{"formula": "MoxIr1−xO2 (x = 0.25)", "sg": "P42/mnm", "case": "chemically disordered alloy", "xc": "r2SCAN+U", "average Mo–O nearest-neighbor distance [Å]": 2.01, "average Ir–O nearest-neighbor distance [Å]": 1.99}
{"formula": "AgGa(Te1−xSx)2 (x = 0.1)", "sg": "I-42d", "case": "chemically disordered alloy", "xc": "r2SCAN+rVV10", "average Ag–Te nearest-neighbor distance [Å]": 2.77, "average Ag–S nearest-neighbor distance [Å]": 2.55, "average Ga–Te nearest-neighbor distance [Å]": 2.62, "average Ga–S nearest-neighbor distance [Å]": 2.34}
{"formula": "AgInxRh1−xO2 (x = 0.733)", "sg": "R-3m", "case": "chemically disordered alloy", "xc": "r²SCAN", "average In–O nearest-neighbor distance [Å]": 2.17, "average Rh–O nearest-neighbor distance [Å]": 2.06}